Calculated properties

When YPdAs [No. 62] is calculated with TASK, the computed band gap is 0.0 eV.
When a slab model of the (0001) surface of Zr$_3$In (slab thickness of about 10 Å) is calculated with PBEsol, the computed band gap is 0.0 eV.
When a Sc$_5$GeSe$_5$(100) slab [No. 12] (slab thickness = 5.7 Å) is calculated with r2SCAN, the computed band gap is 0.0 eV.
We ran HSE12s on YZn2Ga2 [P4/nmm] and found that its computed band gap is 0.0 eV.
When Mo$_5$Se$_8$Te$_2$ [No. 8] is calculated with HSE06, the computed band gap is 1.3 eV.
We ran r2SCAN+SOC on the (11-20) surface of Ti4InGeN2 [P-6m2] (4.5 Å film) and found that its computed band gap is 0.0 eV.
When ZrNiGe [No. 62] is calculated with HISS, the computed band gap is 0.0 eV.
We ran HSE06 on the (010) surface of NbCrTe5 [P21/m] (9.3 Å film) (remark: doubtful) and found that its computed band gap is 0.2 eV.
When NbV$_7$W$_6$ [No. 6] is calculated with PBEsol, the computed band gap is 0.0 eV.
When Nb3Ni2 [I4/mmm] is calculated with rev-vdW-DF2, the computed band gap is 0.0 eV.
We ran HSE06 on a BaSrRhO$_3$(100) slab [No. 12] (slab thickness = 19.6 Å) and found that its computed band gap is 0.0 eV.
We ran HISS+SOC on FrSnAs [No. 186] and found that its computed band gap is 0.4 eV.
We ran HSE06 on KZnScCl$_6$ [No. 5] and found that its computed band gap is 5.3 eV.
We ran SCAN0 on Sb$_2$SnSe$_5$ [No. 1] and found that its computed band gap is 3.1 eV.
When a slab model of the (10$\bar{1}$0) surface of MgZn$_2$O$_3$ (approx. thickness: 10 Å, orientation: {211} (parent cubic basis)) is calculated with HSE06+D3(BJ), the computed band gap is 1.1 eV.
When a MgPb$_2$Sn$_2$S$_5$(11$\bar{2}$0) slab [No. 160] (slab thickness = 8.0 Å) is calculated with HSE06, the computed band gap is 2.1 eV.